Simulation summary

r2SCAN+rVV10 gives charge-compensated Er-doped tetragonal Hf$_{0.5}$Zr$_{0.5}$O$_2$ (P42/nmc) with Er on 6.25% of cation sites and vacancies on 1.56% of O sites (epitaxially strained to the (111) plane of the polar phase at 0% biaxial strain, in its own lowest-energy orientation, single Hf$_{15}$Zr$_{15}$Er$_2$O$_{63}$ SQS) a mean BEC of Er of 3.97 e, a mean BEC of Hf of 5.27 e, a mean BEC of Zr of 5.38 e and a mean BEC of O of -2.66 e.